According to r2SCAN meta-GGA, the (010) surface of SrCaYRuO6 (Pc) (ending in O over O and Ca) has a vertical relaxation of surface oxygen (negative towards the centre of the slab) of -0.39 Å.

At the DD-RSH-CAM level, an O vacancy defect (Va_O) in Ca2VO4Cl (Pbcm) (crystallographic site 8e, x/a = 0.46, y/b = 0.23, z/c = 0.62) (remark: further charges may be stable) shows a (1+/2+) defect level above the top of the valence band of 2.73 eV, a (1+/2+) defect level below the bottom of the conduction band of 4.07 eV, a (0/1+) defect level above the top of the valence band of 4.39 eV and a (0/1+) defect level below the bottom of the conduction band of 2.41 eV.